PBEsol predicts that AgNbSe3 in Cmcm has an energy of formation of -0.6 eV per atom.
PET-MAD-S 1.6 (machine-learned potential) predicts that a (110) slab of Zr-Zn-Ga compound Zr5Zn4Ga in P4/mmm (4.4 Å thin film) has a surface energy of 1.8 J/m².
MACE-MPA-0 (machine-learned potential) predicts that Ta2Ti3WMo10 in Pmmm has a bulk modulus of 246 GPa.
HSE06 gives a (10-10) slab of Ca-Zn-In compound CaZnIn in P-62m (12.6 Å thin film) a theoretical band gap of 0.0 eV.
PBEsol+SOC predicts that the (11-20) LiNbO3-type LiUO3 surface (8.1 Å thin film) (remark: doubtful: differences from other cells or methods may come from unequal k-meshes, smearings or other settings) has a net moment of 0.1 μB per atom.
HISS gives a neutral vacant In site in Ta-Fe-In compound TaFe4In in F-43m (24-atom supercell) a density of states within about 0.4 eV of the Fermi level of 0.403 states/eV per atom, a spin polarisation near the Fermi level of -38.27 %, a net spin moment of the cell of 37.03 μB and a largest spin moment on one atom of 2.987 μB.
PBEsol predicts that a (010) slab of titanium iron silicide (TiFeSi) in Pnma (5.8 Å thin film) has a surface energy of 2.9 J/m².
TASK predicts that Sb incorporated on the Sn sublattice in cadmium zinc tin selenide (CdZnSnSe4) in I-4 (1/5 substitution) has a net spin moment of the cell of 0.984 μB and a largest spin moment on one atom of 0.142 μB.
HSE06+D3(BJ) gives tantalum tungsten oxide (Ta2W2O11) in R-3m a theoretical band gap of 4.3 eV.
PBEsol predicts that hafnium tin oxide (Hf3SnO8) in P-43m (remark: doubtful: two programs disagree under PBEsol) has an energy of formation of -3.1 eV per atom.
r2SCAN gives the Ni-Cu-Rh-Al compound Ni8CuRhAl10 in I4/mmm a density of 6.265 g/cm³, a mean distance to the nearest neighbour of 2.483 Å, a lattice constant a of 4.062 Å, a lattice constant c of 29.10 Å, a mean distance from Rh to its 14 nearest neighbours of 2.714 Å and a mean distance from Cu to its 14 nearest neighbours of 2.720 Å.
r2SCAN gives a neutral Zr vacancy in Zr2TiNi9 in P4/mmm (48-atom cell, from the pure elements) a defect formation energy of 3.0 eV.
PBEsol predicts that ordered Sr0.25Ca0.75ZrO3 in Pm has a median energy of the optical transitions of 7.931 eV and an energy of mixing from SrZrO3 and CaZrO3 in the Pnma structure of 6.409 meV/atom.
LDA predicts that Si incorporated on the Bi sublattice (site 2 of 3) in bismuth indium selenide (Bi3InSe6) in Cm (1/9 substitution) has a net spin moment of the cell of 0.989 μB and a largest spin moment on one atom of 0.393 μB.
PBEsol gives Sn incorporated on the In sublattice in Ti2Ir2Co2ZnIn in P-4m2 (1/4 substitution) a density of states within about 0.4 eV of the Fermi level of 0.495 states/eV per atom, a spin polarisation near the Fermi level of 38.50 %, a net spin moment of the cell of 5.207 μB and a largest spin moment on one atom of 0.732 μB.
LDA gives BaZnSeS in P2/m a mean electron mass of 0.31 electron masses.
PBEsol predicts that the Hf-In-Bi compound HfIn7Bi8 in Imm2 (pair in the middle configuration) has a shortest distance between the two Hf atoms of 3.976 Å.
WC gives Ta2MoWN2 in P4mm (remark: doubtful: it includes the strain energy of another functional's geometry) an energy of mixing from TaMoN and TaWN in the P4/nmm structure of -2.257 meV/atom.
Measurements on Ir (fcc, Fm-3m) find a work function of 5.27 eV. HISS predicts that a (0001) slab of Ir (iridium) in P63/mmc (6.6 Å thin film) has a work function of 5.8 eV.
PBEsol predicts that ordered Cs0.5Rb0.5AuS2 in P4/m has a bulk modulus of 26 GPa.
PBEsol predicts that a neutral Sn antisite on the Rh site (site 3 of 3) in Rh-Sn compound Rh4Sn5 in Fmmm (36-atom supercell) has a density of states within about 0.4 eV of the Fermi level of 0.390 states/eV per atom.
PBEsol gives a (100) slab of silver thallium iodide (AgTlI2) in I4/mcm (4.1 Å thin film) an ionization potential of 5.5 eV.
HSE06 gives Au2CuAgGe8P8 in P2 a density of states within about 0.4 eV of the Fermi level of 0.242 states/eV per atom.
PBEsol predicts that the (0001) surface of Rb2HfCl6 in R-3 (11.6 Å film) has a theoretical smallest direct gap of 4.205 eV.
r2SCAN predicts that Mo incorporated on the La sublattice in fergusonite lanthanum niobate (1/4 substitution) (remark: doubtful: differences from other cells or methods may come from unequal k-meshes, smearings or other settings) has a largest spin moment on one atom of 1.627 μB.
r2SCAN predicts that neutral interstitial Ti in cubic rubidium hexafluorotitanate (36-atom cell, chemical potentials of the pure elements) (remark: doubtful: the run may have ended in a false, metastable or unconverged electronic or spin state) has a defect formation energy of 0.4 eV.
r2SCAN predicts that the (100) surface of K2TlPO4 in Imm2 (8.5 Å film) has a theoretical band gap of 2.7 eV.
r2SCAN gives a (110) slab of Ta-Pt compound TaPt in P4/mmm (5.9 Å thin film) a surface energy of 2.7 J/m².
BEEF-vdW predicts that a (110) slab of Au-Sn-Bi compound Au3Sn2Bi2 in C2/m (8.1 Å thin film) has a theoretical band gap of 0.0 eV.
r2SCAN+SOC gives a neutral vacant Se site in scandium selenide (Sc2Se) in P-3m1 (27-atom supercell) a density of states within about 0.4 eV of the Fermi level of 1.145 states/eV per atom.
r2SCAN gives a neutral vacant Au site (next to 4 Ag and 8 Au) in Au-Ag compound Au3Ag2 in I4/mmm (25-atom supercell) a mean outward shift of the defect site's first shell of neighbours of -0.042 Å and a largest shift of a host atom of 0.073 Å.
HSEsol gives MnCoPtGa in F-43m a net moment of 1.3 μB per atom.